{"formula": "thallium plutonium sulfide TlPuS₂", "sg": "R-3m, rhombohedral", "xc": "r2SCAN+rVV10", "magnitude of the Pu spin magnetic moment with spin-orbit coupling [μB]": 4.54}
{"formula": "Tl3Cu2NiF9", "sg": "P-3m1", "xc": "r2SCAN+U", "magnitude of the Cu spin magnetic moment with spin-orbit coupling [μB]": 0.75, "magnitude of the Ni spin magnetic moment with spin-orbit coupling [μB]": 1.73}
{"formula": "cobalt(II) telluride", "sg": "P6₃/mmc, hexagonal", "xc": "r2SCAN", "magnitude of the Co spin magnetic moment with spin-orbit coupling [μB]": 1.53}
{"formula": "thorium plutonium bromide ThPuBr₆", "sg": "R-3, rhombohedral", "xc": "r2SCAN+U", "magnitude of the Pu spin magnetic moment with spin-orbit coupling [μB]": 5.36, "net μ_spin (SOC) [μB per formula unit]": 5.85}
{"formula": "MnTeS4", "sg": "P2/m", "xc": "r2SCAN+rVV10", "magnitude of the Mn spin magnetic moment with spin-orbit coupling [μB]": 2.92}
{"formula": "Nb₄VSn₂ intermetallic", "sg": "R-3m, rhombohedral", "xc": "r2SCAN", "magnitude of the V spin magnetic moment with spin-orbit coupling [μB]": 1.60, "net μ_spin (SOC) [μB per formula unit]": 1.27}
{"formula": "Na4Mn3TaS8", "sg": "R-3m", "xc": "r2SCAN", "magnitude of the Mn spin magnetic moment with spin-orbit coupling [μB]": 4.12, "net μ_spin (SOC) [μB per formula unit]": 4.56}
{"formula": "copper mercury manganese sulfide Cu₂HgMnS₄", "sg": "I-42m, tetragonal", "xc": "r2SCAN", "magnitude of the Cu spin magnetic moment with spin-orbit coupling [μB]": 0.25, "magnitude of the Mn spin magnetic moment with spin-orbit coupling [μB]": 3.60, "net μ_spin (SOC) [μB per formula unit]": 3.00}
{"formula": "FePdPt4", "sg": "P4/mmm", "xc": "r2SCAN", "magnitude of the Fe spin magnetic moment with spin-orbit coupling [μB]": 3.33, "magnitude of the Pd spin magnetic moment with spin-orbit coupling [μB]": 0.12, "net μ_spin (SOC) [μB per formula unit]": 4.15}
{"formula": "francium rubidium plutonium chloride Fr₂RbPuCl₆", "sg": "Fm-3m, cubic", "xc": "r2SCAN+U", "magnitude of the Pu spin magnetic moment with spin-orbit coupling [μB]": 4.53, "net μ_spin (SOC) [μB per formula unit]": 4.85}
{"formula": "silver mercury bromide AgHg₂Br₆", "sg": "C2/c, monoclinic", "xc": "r2SCAN+rVV10", "magnitude of the Ag spin magnetic moment with spin-orbit coupling [μB]": 0.26}
{"formula": "lead rhodium fluoride Pb₂RhF₈", "sg": "P-1, triclinic", "xc": "r2SCAN", "magnitude of the Rh spin magnetic moment with spin-orbit coupling [μB]": 0.56, "net μ_spin (SOC) [μB per formula unit]": 0.98}
{"formula": "CrPt₆Cu intermetallic", "sg": "P4/mmm, tetragonal", "xc": "r2SCAN", "magnitude of the Cr spin magnetic moment with spin-orbit coupling [μB]": 2.93}
{"formula": "actinium uranium neptunium nitride Ac₂UNpN₆", "sg": "Fm-3m, cubic", "xc": "r2SCAN", "magnitude of the Np spin magnetic moment with spin-orbit coupling [μB]": 1.03, "net μ_spin (SOC) [μB per formula unit]": 0.95}
{"formula": "hafnium iron antimonide Hf₅FeSb₃", "sg": "P-62m, hexagonal", "xc": "r2SCAN", "magnitude of the Fe spin magnetic moment with spin-orbit coupling [μB]": 2.16}
{"formula": "gold indium chromium sulfide AuInCr₄S₈", "sg": "F-43m, cubic", "xc": "r2SCAN", "magnitude of the Cr spin magnetic moment with spin-orbit coupling [μB]": 2.78, "net μ_spin (SOC) [μB per formula unit]": 12.00}
{"formula": "lanthanum plutonium oxide La₂Pu₂O₇", "sg": "Fd-3m, cubic", "xc": "r2SCAN", "magnitude of the Pu spin magnetic moment with spin-orbit coupling [μB]": 3.40, "net μ_spin (SOC) [μB per formula unit]": 7.68}
{"formula": "Co₂Pt₉Zn intermetallic", "sg": "P4/mmm, tetragonal", "xc": "r2SCAN", "magnitude of the Co spin magnetic moment with spin-orbit coupling [μB]": 2.27, "net μ_spin (SOC) [μB per formula unit]": 5.64}
{"formula": "copper americium tungsten oxide CuAmW₂O₈", "sg": "P-1, triclinic", "xc": "r2SCAN", "magnitude of the Am spin magnetic moment with spin-orbit coupling [μB]": 5.24}
{"formula": "Rb3Ce2PaSe6", "sg": "C2/m", "xc": "r2SCAN+rVV10", "magnitude of the Ce spin magnetic moment with spin-orbit coupling [μB]": 1.12, "magnitude of the Pa spin magnetic moment with spin-orbit coupling [μB]": 1.15, "net μ_spin (SOC) [μB per formula unit]": 3.85}
{"formula": "lanthanum rhodium platinum arsenide LaRhPtAs₂", "sg": "P4/nmm, tetragonal", "xc": "r2SCAN", "magnitude of the Rh spin magnetic moment with spin-orbit coupling [μB]": 0.41}
{"formula": "Ni1 O13 Te6", "sg": "R-3, rhombohedral", "xc": "r2SCAN+U", "magnitude of the Ni spin magnetic moment with spin-orbit coupling [μB]": 1.72}
{"formula": "SrYNiTe3", "sg": "C2/m", "xc": "r2SCAN+rVV10", "magnitude of the Ni spin magnetic moment with spin-orbit coupling [μB]": 0.79}
{"formula": "bismuth magnesium chromium oxide BiMg₂CrO₆", "sg": "Cmcm, orthorhombic", "xc": "r2SCAN+U", "magnitude of the Cr spin magnetic moment with spin-orbit coupling [μB]": 0.77, "net μ_spin (SOC) [μB per formula unit]": 1.00}
{"formula": "Sr3Th2NpN6", "sg": "C2/m", "xc": "r2SCAN", "magnitude of the Np spin magnetic moment with spin-orbit coupling [μB]": 2.53, "net μ_spin (SOC) [μB per formula unit]": 2.85}
{"formula": "MoMnPt6", "sg": "P4/mmm", "xc": "r2SCAN", "magnitude of the Mo spin magnetic moment with spin-orbit coupling [μB]": 0.75, "magnitude of the Mn spin magnetic moment with spin-orbit coupling [μB]": 4.21, "net μ_spin (SOC) [μB per formula unit]": 5.77}
{"formula": "VAuZn intermetallic", "sg": "Cmcm, orthorhombic", "xc": "r2SCAN", "magnitude of the V spin magnetic moment with spin-orbit coupling [μB]": 1.76}
{"formula": "NaOs2Br8", "sg": "P-1", "xc": "r2SCAN+rVV10", "magnitude of the Os spin magnetic moment with spin-orbit coupling [μB]": 0.25}
{"formula": "As1 O1 U1 Y1", "sg": "P4/nmm, tetragonal", "xc": "r2SCAN", "magnitude of the U spin magnetic moment with spin-orbit coupling [μB]": 1.95}
{"formula": "silver americium sulfide AgAm₅S₈", "sg": "I-4, tetragonal", "xc": "r2SCAN", "magnitude of the Am spin magnetic moment with spin-orbit coupling [μB]": 5.71, "magnitude of the S spin magnetic moment with spin-orbit coupling [μB]": 0.16, "net μ_spin (SOC) [μB per formula unit]": 29.23}
{"formula": "RhPd₂Pt₆ intermetallic", "sg": "C2/m, monoclinic", "xc": "r2SCAN", "magnitude of the Rh spin magnetic moment with spin-orbit coupling [μB]": 1.07, "magnitude of the Pd spin magnetic moment with spin-orbit coupling [μB]": 0.32, "magnitude of the Pt spin magnetic moment with spin-orbit coupling [μB]": 0.26, "net μ_spin (SOC) [μB per formula unit]": 3.19}
{"formula": "NaCmNb₄O₁₂", "sg": "I4/mmm, tetragonal", "xc": "r2SCAN", "magnitude of the Cm spin magnetic moment with spin-orbit coupling [μB]": 6.47}